| Formula | Symmetry | Method | Remark | Heat of formation [eV/atom] |
|---|---|---|---|---|
| hexagonal Au3Pt | P-6m2, #187 | SCAN+rVV10 | doubtful: it includes the strain energy of another functional's geometry | 0.05 |
| orthorhombic HfN2Ti2 | Immm, #71 | HSE06 hybrid DFT | doubtful: it includes the strain energy of another functional's geometry | -1.61 |
| tetragonal B2IrLaRu | I-4m2, #119 | r²SCAN+SOC | - | -0.68 |
| cubic Al4CoCu7Mn4 | P-43m, #215 | r2SCAN meta-GGA | doubtful: it includes the strain energy of another functional's geometry | -0.25 |
| monoclinic As2Cu2Li3Na | Pm, #6 | HSE06 hybrid DFT | doubtful: it includes the strain energy of another functional's geometry | -0.53 |
| ScAu5 | C2/m | PET-MAD-S 1.6 (machine-learned potential) | - | -0.44 |
| monoclinic ordered Sn0.25Si0.75Se2 | C2, #5 | BEEF-vdW | - | -0.39 |
| orthorhombic Al6Co5Fe | Cmmm, #65 | HSE06 hybrid DFT | doubtful: it includes the strain energy of another functional's geometry | -0.39 |
| orthorhombic Al3Ge2Mn3Si | Fmm2, #42 | SCAN | doubtful: it includes the strain energy of another functional's geometry | -0.22 |
| Fe3Co4PdB8 | P1 | r2SCAN meta-GGA | doubtful: it includes the strain energy of another functional's geometry | -0.16 |
| orthorhombic Bi3Sr2 | Immm, #71 | PET-MAD-S 1.6 (machine-learned potential) | - | -0.86 |
| monoclinic Al2Pd2Zn3 | C2/m, #12 | vdW-DF-cx | - | -0.49 |
| cubic AlCoCuIr | F-43m, #216 | DFT (PBEsol) | - | -0.24 |
| monoclinic GaLa3Si | P2_1/m, #11 | r2SCAN meta-GGA | doubtful: it includes the strain energy of another functional's geometry | -0.59 |
| In4AlP4Sb | Cm | vdW-DF-cx | doubtful: it includes the strain energy of another functional's geometry | -0.17 |
| monoclinic Ag6Al | C2/m, #12 | HSE06 hybrid DFT | doubtful: it includes the strain energy of another functional's geometry | -0.03 |
| tetragonal ordered Fe3Ga0.5Al0.5 | P4/mmm, #123 | r2SCAN meta-GGA | - | -0.15 |
| AuSnAs | P3m1 | r²SCAN+SOC | doubtful: it includes the strain energy of another functional's geometry | -0.01 |
| MgHg2S3 | Cmc21 | r2SCAN meta-GGA | - | -0.70 |
| monoclinic Cd3Mg2Te6Zn | Cm, #8 | r2SCAN meta-GGA | - | -0.72 |
| rhombohedral Br6LiNaPb2 | R3, #146 | DFT (PBEsol) | - | -1.29 |
| Zr2PtSi2Ge | Pmn21 | r2SCAN meta-GGA | - | -0.83 |
| monoclinic HfSSeTe4Zr2 | Cm, #8 | HSE06+D3(BJ) | doubtful: it includes the strain energy of another functional's geometry | -1.21 |
| monoclinic Pt2SSe2Te | Cm, #8 | DFT-LDA | doubtful: it includes the strain energy of another functional's geometry | -0.35 |
| tetragonal Cl6Cs2CuMn | I4/mmm, #139 | SevenNet-0 (machine-learned potential) | - | -1.41 |
| TiPt5 | Cmmm | HSE06 hybrid DFT | doubtful: it includes the strain energy of another functional's geometry | -0.73 |
| monoclinic AuCu2Lu4Pd | Pm, #6 | PET-OMat-S (machine-learned potential) | - | -0.63 |
| trigonal nickel perrhenate | P-3m1, #164 | LAK | doubtful: it includes the strain energy of another functional's geometry | -1.77 |
| rhombohedral O9Te4 | R-3, #148 | SevenNet-l3i5+D3(BJ) (machine-learned potential) | - | -1.04 |
| trigonal Co5Cu3Ni6Ru | P31m, #157 | r2SCAN meta-GGA | doubtful: it includes the strain energy of another functional's geometry | 0.05 |
| orthorhombic Ni2Se2Y7 | Imm2, #44 | HSE06 hybrid DFT | - | -0.90 |
| orthorhombic AuBaGa2Mg | Imm2, #44 | PET-OMAD-S (machine-learned potential) | - | -0.51 |